r²SCAN run on SrGeO3 (space group P-1) finished: magnetic moment per atom = 0.00 Bohr magnetons per atom
r²SCAN run on Al2O3 (space group Pna21) finished: magnetic moment per atom = 0.00 Bohr magnetons per atom
r²SCAN run on AgI2Tl (space group I4/mcm, No. 140) finished: magnetic moment per atom = 0.00 Bohr magnetons per atom
rev-vdW-DF2 run on WMoS4 (space group Amm2) finished: magnetic moment per atom = 0.00 Bohr magnetons per atom
HSE run on 3R-CuLaO2 finished: magnetic moment per atom = 0.00 Bohr magnetons per atom
r²SCAN run on KO5V2 (space group P2_1/c, No. 14) (remark: the magnetic order is undecided) finished: magnetic moment per atom = 0.12 Bohr magnetons per atom
r²SCAN run on Mn4Si7 (space group P-4c2, No. 116) finished: magnetic moment per atom = 0.00 Bohr magnetons per atom
r²SCAN run on AlGaNbZn (space group Pmmm, No. 47) finished: magnetic moment per atom = 0.00 Bohr magnetons per atom
r²SCAN run on NdO (space group Fm-3m) (remark: 4f moments left out) finished: magnetic moment per atom = 0.00 Bohr magnetons per atom
r²SCAN+U run on Ni5O7Si (space group R3m, No. 160) finished: magnetic moment per atom = 0.08 Bohr magnetons per atom
r²SCAN run on AcAl9Fe2 (space group P6/mmm, No. 191) finished: magnetic moment per atom = 0.00 Bohr magnetons per atom
r²SCAN run on Ga16SbY7 (space group P6/mmm, No. 191) finished: magnetic moment per atom = 0.00 Bohr magnetons per atom